DFT results

Q: What does PET-OMAD-S (machine-learned potential) give for germanium on the lead site (Ge(Pb)) (site 2 of 2) in monoclinic PbTiO₃ (space group C2/c, No. 15) (1 in 8)?
A: The ΔE_sub is 0.08 eV.

Q: What does r²SCAN give for scandium on the tungsten site (Sc(W)) in wolframite NiWO₄ (1 in 4) (remark: not the ground state)?
A: The ΔE_sub is 1.18 eV.

Task: estimate the PET-OMat-S (machine-learned potential) result for phosphorus on the arsenic site (P(As)) in trigonal UCu₂As₂ (space group P3̄m1, No. 164) (1 in 18).
Answer: ΔE_sub -0.48 eV

Task: estimate the r2SCAN+rVV10 result for Al substituting for Co (site 1 of 2) in Co3NiSi8 (space group P4/mmm) (1 in 12).
Answer: ΔE_sub 2.92 eV

Q: What does OFR2 give for antimony on the selenium site (Sb(Se)) (site 2 of 6) in monoclinic BiAs₃Se₆ (space group P2₁/m, No. 11) (1 in 24) (remark: doubtful: it includes the strain energy of another functional's geometry)?
A: The ΔE_sub is 1.21 eV.

Q: What does GGA-PBEsol give for titanium on the zirconium site (Ti(Zr)) in rhombohedral ZrTaC₂ (space group R3̄m, No. 166) (1 in 8)?
A: The ΔE_sub is 0.28 eV.

Task: estimate the GGA-PBEsol result for Sn substituting for Al in Ni4Cu3Al (space group Pmm2) (1 in 4).
Answer: ΔE_sub 1.60 eV

Q: What does BEEF-vdW give for Re substituting for Ni in L10 NiFe (space group P4/mmm) (1 in 16) (remark: doubtful: it includes the strain energy of another functional's geometry)?
A: The ΔE_sub is 0.96 eV.

Q: What does r2SCAN+SOC give for mercury on the gold site (Hg(Au)) (next to 2 Au and 8 Cu) in tetragonal Au₅Cu₄Al (space group P4/mmm, No. 123) (1 in 20) (remark: doubtful: it includes the strain energy of another functional's geometry)?
A: The ΔE_sub is 0.36 eV.

Q: What does MACE-MPA-0 (machine-learned potential) give for gallium on the cadmium site (Ga(Cd)) in tetragonal Y₂CdGe₂ (space group P4/mbm, No. 127) (1 in 6)?
A: The ΔE_sub is 0.02 eV.

Q: What does HSE give for hafnium on the vanadium site (Hf(V)) (6-fold site) in rhombohedral V₇Ni₆ (space group R3̄m, No. 166) (1 in 28)?
A: The ΔE_sub is 0.75 eV.

Task: estimate the GGA-PBEsol result for Ni substituting for Co (site 1 of 3) in IrCo5Al6 (space group C2/m) (1 in 15).
Answer: ΔE_sub 0.08 eV